Simulation summary

GdBiSe3 (R3m) | r2SCAN+rVV10 | net magnetization: 0.00 Bohr magnetons per atom